1. cubic boron nitride (space group F-43m), substitutional Si impurity at the B site (Si_B), in its lowest form at each charge: HSE06 (remark: not checked against measurements) change in defect formation energy at +1.5% volumetric strain under hydrostatic deformation, charge state -1, Fermi level at the VBM -389 meV, E_form(ε = -1%) − E_form(ε = 0), uniaxial σ ∥ [110], q = -1, EF = EV, lowest-energy orientation 78 meV, E_form(ε = +1%) − E_form(ε = 0), uniaxial σ ∥ [110], q = -1, EF = EV, lowest-energy orientation -327 meV
2. anatase titanium dioxide, Ti-site vacancy (V_Ti), in its lowest form at each charge: HSE06 (remark: an unsure charge correction; not checked against measurements) change in defect formation energy at +1.5% volumetric strain under hydrostatic deformation, charge state -4, Fermi level at the VBM -109 meV, strain-induced shift in formation energy under +2% in-plane biaxial strain on (001), q = -4, EF = E_VBM -847 meV, E_form(ε = +1%) − E_form(ε = 0), uniaxial σ ∥ [100], q = -4, EF = EV, lowest-energy orientation -153 meV
3. diamond cubic Si (space group Fd-3m), interstitial F next to interstitial F, in its lowest form at each charge: HSE06 (remark: the pair may not be bound) change in defect formation energy at +1.5% volumetric strain under hydrostatic deformation, charge state +2, Fermi level at the VBM -236 meV
4. CuAu-I ordered InGaAs2 (space group P-4m2), vacancy of As next to a vacancy of Ga, an ordered alloy, in its lowest form at each charge: HSE06 (remark: a charge isn't stable at this strain; not checked against measurements) change in defect formation energy at +1.5% volumetric strain under hydrostatic deformation, charge state -2, Fermi level at the VBM 150 meV, strain-induced shift in formation energy under +2% in-plane biaxial strain on (001), q = -2, EF = E_VBM 272 meV
5. 4H-SiC (space group P63mc), interstitial Si, in its lowest form at each charge: HSE06 (remark: not checked against measurements) change in defect formation energy at +1.5% volumetric strain under hydrostatic deformation, charge state -2, Fermi level at the VBM -456 meV, strain-induced shift in formation energy under +2% in-plane biaxial strain on (001), q = -2, EF = E_VBM -1405 meV, E_form(ε = +1%) − E_form(ε = 0), uniaxial σ ∥ [100], q = -2, EF = EV, lowest-energy orientation -419 meV
6. wurtzite aluminum nitride, substitutional C impurity at the Al site (C_Al), in its lowest form at each charge: HSE06 (remark: not checked against measurements) ΔEf (q = 0) at a hydrostatic volume change ΔV/V0 = +1.5% 122 meV, E_form(ε_biax = +2%) − E_form(ε_biax = 0), (001) plane, q = 0 85 meV, formation energy at -1% strain under [100] uniaxial stress relative to the unstrained crystal, charge state 0, energetically most favourable orientation -113 meV, formation energy at +1% strain under [100] uniaxial stress relative to the unstrained crystal, charge state 0, energetically most favourable orientation -26 meV
7. diamond-cubic germanium, Cr substitutional (Cr_Ge), in its lowest form at each charge: HSE06 (remark: a doubtful electronic state; a charge isn't stable at this strain) change in defect formation energy at +1.5% volumetric strain under hydrostatic deformation, charge state -2, Fermi level at the VBM -56 meV, E_f(ε) − E_f(0) for charge state q = -2 with EF at the VBM, biaxial strain ε = -2% in the (001) plane, most favorable orientation -213 meV, E_f(ε) − E_f(0) for charge state q = -2 with EF at the VBM, biaxial strain ε = +2% in the (001) plane, most favorable orientation -612 meV, E_form(ε = -1%) − E_form(ε = 0), uniaxial σ ∥ [110], q = -2, EF = EV, lowest-energy orientation -148 meV, E_form(ε = +1%) − E_form(ε = 0), uniaxial σ ∥ [110], q = -2, EF = EV, lowest-energy orientation -150 meV
8. argutite (germania), oxygen divacancy (V_O–V_O), in its lowest form at each charge: HSE06 (remark: the supercell may bias an open shell's anisotropy; not checked against measurements) change in defect formation energy at +1.5% volumetric strain under hydrostatic deformation, charge state +1, Fermi level at the VBM -165 meV, strain-induced shift in formation energy under +2% in-plane biaxial strain on (001), q = +1, EF = E_VBM -570 meV, formation energy change ΔE_form at the VBM for defect charge +1 (uniaxial stress ∥ [100], +1% strain) -80 meV
9. monoclinic hafnia (space group P2_1/c), Mg-C pair (Mg_Hf–C_O), in its lowest form at each charge: HSE06 (remark: the supercell may bias an open shell's anisotropy; a charge isn't stable at this strain; not checked against measurements) change in defect formation energy at +1.5% volumetric strain under hydrostatic deformation, charge state +1, Fermi level at the VBM 14 meV, strain-induced shift in formation energy under +2% in-plane biaxial strain on (001), q = +1, EF = E_VBM -63 meV
10. zinc-blende gallium arsenide (space group F-43m), O interstitial (O_i), in its lowest form at each charge: HSE06 (remark: a charge isn't stable at this strain) change in defect formation energy at +1.5% volumetric strain under hydrostatic deformation, charge state -2, Fermi level at the VBM -54 meV, E_f(ε) − E_f(0) for charge state q = -2 with EF at the VBM, biaxial strain ε = +2% in the (001) plane, most favorable orientation -357 meV, E_form(ε = +1%) − E_form(ε = 0), uniaxial σ ∥ [110], q = -2, EF = EV, lowest-energy orientation -90 meV